Calculated properties

zirconium tantalum carbide (Zr3Ta5C8) (Cm, No. 8), O(i)⁰ center, 48-atom supercell, referenced to the pure elements / MACE-MPA-0 (machine-learned potential) / formation energy 0.78 eV
La8AuZn2 (P-1), neutral Au-on-Zn antisite, 33-atom cell, from the pure elements / r2SCAN / formation energy -1.05 eV
Sc3SeS2 (Immm, No. 71), Vac(Se)⁰ center, 30-atom supercell, referenced to the pure elements / HSE06 (remark: doubtful: it includes the strain energy of another functional's geometry) / formation energy 3.57 eV
barium titanium ruthenium oxide (Ba2TiRuO6) (Fm-3m, No. 225), Ru(Ti)⁰ center, 40-atom supercell, referenced to the pure elements / SevenNet-l3i5 (machine-learned potential) / formation energy 7.12 eV